DFT results

At the DFT-PBEsol level, rutile TiO2 ((110) film strained 25% of the way to the lattice of RhO2, space group Ima2, the ideal rutile cell's axes a ≤ b) (remark: not checked against measurements; its symmetry isn't settled; undoped rutile TiO2 comes out much too soft) shows an average Ti polar off-centering along a of 0.000 Å, an average b-axis polar displacement of titanium atoms of 0.000 Å, an average polar displacement of Ti along c of 0.000 Å and a formal-charge ionic polarization of 0.1 μC/cm2.
According to HISS, oxygen vacancy in low-density amorphous InGaZnO4 (4.75 g/cm³) (168-atom sample no. 2) (remark: a learned potential made the glass; not checked against measurements) has a long-range diffusion barrier relative to the most stable site, q = +2 of 2.12 eV.
At the DFT-r2SCAN level, Al2Au(100) surface in Fm-3m (fluorite-type structure, 18.0 Å slab, with a stepped cut in a cell of 4.25 × 8.49 Å) shows a vacuum work function of 4.48 eV.
According to DFT (LDA), t-phase ZrO2 (space group P42/nmc) with 9.38 cation% Ge (stress-free, one quasi-random Zr29Ge3O64 cell) (remark: not checked against measurements) has a calculated electronic band gap (counting any defect levels) of 4.02 eV.
At the DFT-r2SCAN level, a Ga atom (bonded to 4 O; 3.02 Å from the defect) at an O vacancy (charge +2; the missing O was bonded to 2 Ga and 1 Zn; nearest metals Zn at 2.6 Å, Ga at 2.9 Å, Ga at 3.0 Å, Ga at 3.1 Å and Ga at 3.2 Å) in amorphous GaZnO_x (Ga/Zn = 2/1) (remark: not checked against measurements; a learned potential made the glass; without the cell's charged background, about 0.2 eV higher per unit of positive charge; with the core hole its sign may differ) shows a ΔE_B(Ga 1s, initial state) with respect to the pristine-film Ga average of 0.27 eV and an initial-state gallium 1s core-electron binding energy minus that of the same atom without the defect of 0.21 eV.
At the DFT-r2SCAN level, Cu at the Ru(0001)/Ta-terminated WC-type TaN(0001) coincidence interface (one solute atom per 1.01 nm², matched at 16:13 surface cells, rotated by 13.9°, TaN strained by 2.2% and 2.2%) (remark: not checked against measurements; an idealized interface, with no sites tried inside the TaN; the host has moments that may be an artifact; the conductor would break within itself first) shows a free-surface segregation energy, solute on the TaN fracture surface, referenced to a substitutional site in bulk ruthenium (negative if bound) of -1.14 eV.
According to RPBE//r²SCAN+rVV10, the reaction N-H* + Ti(OiPr)4 → N-Ti(OiPr)3* + iPrOH (first ligand exchange) on β-phase Si3N4(0001) with surface group densities of 6.0 nm⁻² (NH2) and 6.0 nm⁻² (NH) (1.50 nm² cell) (remark: r2SCAN+rVV10 missed its lab check on barriers) has an activation energy from the adsorbed state of 1.10 eV, an energy of the transition state above the separated reactants of 2.04 eV, a reverse barrier height with respect to the products in their adsorbed state of 0.39 eV and an overall energy barrier including desorption (largest rise from any state to a later one) of 2.04 eV.
According to RPBE//rev-vdW-DF2, the decomposition of surface-bound MoF2 to surface-bound MoF and fluorine adatom on Mo(111) has an energy barrier for the surface reaction from the adsorbed initial state of 0.21 eV.
According to r²SCAN+rVV10//rev-vdW-DF2, the reaction H2* + F* → HF* + H* on Ir(111) precovered with 7.8 F per nm² (1.03 nm² cell) (remark: the same calculation in rev-vdW-DF2 missed its lab check on clean surfaces' barriers; it binds differently on the clean surface; the clean surface's value is doubtful) has a ΔE_TS relative to the clean surface (gas-phase reference for both) of -0.60 eV.
At the r²SCAN ΔSCF level, a Ge atom occupying an Y lattice site in C-type Y2O3 (charge +1, on the Y site with 6 O at 2.25 to 2.33 Å, atom: O with 3 Y at 2.16 to 2.18 Å and 1 Ge at 2.79 Å, 2.8 Å from the defect) (remark: such values missed their lab check) shows an E_B(O 1s) − E_B(O 1s, perfect crystal) of -0.24 eV, an O 1s initial-state CLS vs. defect-free bulk of -0.20 eV and a final-state contribution to the O 1s core-level shift relative to the perfect crystal of -0.04 eV.
At the optB88-vdW//rev-vdW-DF2 level, the CH3CCHC(CH2)O adsorbate on the Co/Si-terminated CoSi(100) facet (remark: the same calculation in rev-vdW-DF2 missed its lab check) shows an energy of formation from CH4(g), H2O(g) and H2(g) of 4.36 eV.
At the PBEsol + Landauer transport level, substitutional Ti on Al sites at the Σ5 (210)[001] STGB in L1₂ Al3Sc (2.68 solute atoms per nm²) (remark: the same calculation in r2SCAN missed its lab check on pure metals' clean boundaries; what a magnetic solute adds depends strongly on the functional; the functionals differ on the solute's moment; may not be converged) shows a specific resistance of the spin-up channel of 5.02 fΩ m² and a spin-down specific resistance of 4.48 fΩ m².
According to ωB97M-V//ωB97X-D3(BJ), the gas-phase dissociative ionization e⁻ + NHMe → NMe + H⁺ + 2 e⁻ (parent molecule: methylaminyl radical) (remark: not checked against measurements) has a thermochemical threshold at 0 K of 17.03 eV.
According to DFT-PBEsol, monoclinic (P21/c) ZrO2 with Y on 12.5% of the cation sites and Ta on 12.5% of the cation sites (stress-free, one quasi-random Zr24Y4Ta4O64 cell) (remark: not checked against measurements) has a mean optical dielectric constant of 5.28.
According to ωB97M-V//ωB97X-D3(BJ), dissociative electron ionisation of an isolated CuCl(CO) molecule into CuCl⁺, neutral CO and 2 outgoing electrons (remark: not checked against measurements; unsure, as CCSD(T) disagrees) has a thermochemical threshold at 0 K of 11.64 eV.
According to DFT-r2SCAN, aluminum-on-gold-site plus gold monovacancy pair in AlAu in P21/m (cell with β = 92°) (remark: not checked against measurements; a lower path may exist) has a migration volume ΔV_m along [010] of 1.8 Å^3, a ν_0 (Vineyard), b-axis hop of 3.1 THz and a magnitude of the imaginary frequency at the saddle point along b of 1.1 THz.
At the PW6B95-D3(BJ)//ωB97X-D3(BJ) level, the gas-phase reaction Al(CH3CH(CH3)O)(CH3)2 + Si(O)(OSiH3)3 → Al(CH3CH(CH3)O)(CH2)(CH3) + Si(OH)(OSiH3)3 (second reactant: a molecular model of a non-bridging oxygen, which is an Si-O radical; surface modeled: silica) (remark: not checked against measurements; the pair has a much lower bound form, so the molecule may stay on the site instead) shows a ΔH_rxn at 298 K of -87.7 kJ/mol.
According to ωB97X-D3(BJ), gaseous Si(OH)2(OEt)⁺ (singlet, cation of: ethoxodihydroxosilicon) has a zero point energy (ZPE) of 2.753 eV.
At the LAK on r²SCAN geometries level, an O atom (bonded to 2 In, 1 Ga and 1 Zn; 3.99 Å from the defect) at an O vacancy holding one H (charge +1; as H on metal; the missing O was bonded to 1 In and 3 Zn; nearest metals Zn at 2.0 Å, Zn at 2.1 Å, Zn at 2.4 Å, In at 2.5 Å and In at 3.0 Å) in amorphous In-Ga-Zn oxide (In:Ga:Zn = 3:1:1) (remark: such values missed their lab check; a learned potential made the glass) shows an electric quadrupole coupling constant C_Q of the O-17 nucleus of 2.09 MHz.
According to r²SCAN+rVV10, Si dopant on the Hf site at the 180° (110) domain wall in orthorhombic Pca2_1 Hf0.5Zr0.5O2 (with the tetragonal pattern reversed and the polar layers in register, cations ordered in planes that alternate along c, charge 0, defect at (0, 0, 0) of the non-polar parent's cell, one defect per 74 Å² of wall) has a distance from Si to its nearest bonded neighbor at the lowest-energy domain-wall site of 1.70 Å, a Si Bader charge at the energetically favoured wall site of 3.29 e, a shortest bond length of Si in the energetically favored domain of 1.71 Å and a Bader charge on Si in the energetically favoured domain of 3.28 e.
According to transition-state theory on rev-vdW-DF2//r²SCAN+rVV10, the reaction [C4H10O3P]H* + Hf(OtBu)4 → [C4H10O3P]Hf(OtBu)3* + tBuOH (Hf(OtBu)4 = tetrakis(tert-butoxo)hafnium) at a full inhibitor layer of butylphosphonic acid (bound by BuPO3H2 → PC4H10O3* + ½ H2; 5.4 per nm²), less one molecule per cell, on bare W(110) surface (1.48 nm² cell, gas at 10 Pa) (remark: not checked against measurements; a higher saddle may lie on the way; a product has no bond to the surface, and might desorb; an inhibitor lifts off the surface, over an unknown barrier; an unconfirmed saddle; the reference layer relaxed to a lower form; with estimated vibrations) has a log k_b (base 10, backward reaction, s⁻¹) at 250 °C of 4.2.
According to DFT-r2SCAN, a free-standing 0.62 nm diameter [100] nanowire of TaAs in I41md (6 atoms per repeat, as Ta3As3, 300 K, current along the wire) (remark: not checked against measurements) has a conductance in the ballistic limit (Fermi energy shifted by -0.2 eV) of 4.98 G₀, a conductance in the ballistic limit (Fermi energy shifted by -0.1 eV) of 4.97 G₀, a conductance in the ballistic limit (Fermi energy shifted by +0.1 eV) of 4.98 G₀ and a conductance in the ballistic limit (Fermi energy shifted by +0.2 eV) of 4.67 G₀.
At the RPBE on rev-vdW-DF2 geometries level, one Ru atom on free-standing monolayer 1H-NbS2 with one S vacancy in the upper face (remark: the same calculation in r2SCAN+rVV10 missed its lab check) shows a binding strength at the deepest site, measured from the isolated atom (positive if bound) of 4.58 eV, a saddle-point energy for permeation relative to the free atom of -2.72 eV, an energy at the most stable site relative to an adatom on the pristine sheet of -0.29 eV and an E_TS for penetration vs. adatom on the pristine sheet of 1.57 eV.
According to rev-vdW-DF2, the dissociation of adsorbed Si2H6 into adsorbed SiH3SiH2 and H on the Ni/Si-terminated NiSi(111) surface (remark: this method missed its lab check; no saddle was found on the path; the top lies below the separated reactants or products) has a ΔE_max of the proposed path vs. adsorbed reactant of -0.01 eV and a peak energy of the proposed reaction pathway with respect to the gaseous reactant of -0.46 eV.